Computed values

| Crystal | Space group | System | experiment | Functional | Result |
|---|---|---|---|---|---|
| TiZrHfN₃ | P3m1 | (0001) biaxial strain, ε = +1.6% | - | DFT-LDA | cell volume per atom 10.9 A^3/atom |
| hexagonal diamond elemental silicon | - | - | Si (Fd-3m): smallest direct gap = 3.4 eV (298 K, at Γ) | revPBE | computed minimum direct band gap 1.032 eV |
| copper gallium ditelluride | R3m | - | - | GGA-PBEsol | cell volume per atom 26.9 A^3/atom |
| Ni₄SiGe₃ | Pm | - | - | GGA-PBE | cell volume per atom 13.6 A^3/atom |